DFT results

HSE06@PBE predicts that tetragonal Br3 Cl3 Ge2 Tl2 (P-4m2) has a calculated electronic band gap of 0.69 eV. HSE06@PBE gives InGaPAs (R3m) (+0.5% biaxial strain in the (0001) plane) a calculated electronic band gap of 0.64 eV.